DFT results

When the RP-type layered perovskite Ba4Hf3O10 ((001) film at -2% biaxial strain, space group Cmce) is calculated with r2SCAN+rVV10 (remark: not checked against measurements), the average Ba–ligand bond length is 2.872 Å, the shortest Ba–X bond (X = any bonded atom) is 2.671 Å, the ECoN(Ba) is 10.2, the maximum Ba displacement from the ideal position is 0.07 Å, the average Hf–ligand bond length is 2.063 Å and the shortest Hf–X bond (X = any bonded atom) is 2.042 Å.
When BaZrO3 perovskite with 2 Bi on Ba sites and 1 barium vacancy per 8 f.u. (minimum-energy configuration among those examined, no residual stress, sp. gr. P4mm) is calculated with r2SCAN+rVV10 (remark: not checked against measurements), the average Ba–ligand bond length is 2.905 Å, the shortest Ba–X bond (X = any bonded atom) is 2.756 Å, the ECoN(Ba) is 11.2, the maximum Ba displacement from the ideal position is 0.13 Å, the average Bi–ligand bond length is 2.257 Å and the shortest Bi–X bond (X = any bonded atom) is 2.239 Å.